[r2SCAN meta-GGA] GaPtY (space group No. 62): CIELAB lightness = 74, CIE a* = 3, CIELAB b* = 6, chroma C* = 7
[HSE06 hybrid DFT] Co3FO5 (space group No. 31): theoretical band-gap energy = 0.49 eV
[r2SCAN meta-GGA] H8K2SrZn2 (space group No. 166): electric field gradient (EFG) Vzz at potassium nuclei = -0.36 ×10²¹ V/m², electric field gradient asymmetry η at the potassium nucleus = 0.00, modulus of the potassium nuclear quadrupole coupling e²Qq/h = 0.521 MHz, frequency of the uppermost K NQR line = 0.261 MHz, electric field gradient (EFG) Vzz at strontium nuclei = -5.10 ×10²¹ V/m², electric field gradient asymmetry η at the strontium nucleus = 0.00
[r2SCAN+rVV10 shifted to the HSE06 gap] 3R-niobium disulfide: n(0) = 4.50, electronic dielectric constant = 20.3, refractive index at 589 nm = 2.85, double refraction at long wavelengths = 1.944, optical anisotropy Δn (589 nm) = 0.762, threshold energy for direct absorption of 1 per micrometer = 0.69 eV
[r2SCAN meta-GGA] AgGa3Sc2 (space group No. 156): D(EF) = 0.22 per eV per atom
[r2SCAN meta-GGA] Zr4SnC2Bi (space group P-6m2): formation energy per atom = -0.81 eV per atom
[r2SCAN meta-GGA] Bi2O7Te2 (space group No. 12): elastic constant C44 = 12.3 GPa, elastic constant C55 = 49.5 GPa, elastic constant C66 = 9.0 GPa, elastic constant C15 = 18.7 GPa, elastic constant C25 = 0.5 GPa, elastic constant C35 = 18.1 GPa
[r2SCAN meta-GGA] Co2GeSiY (space group No. 107): CIELAB lightness = 70, CIE a* = 8, CIELAB b* = -4, chroma C* = 9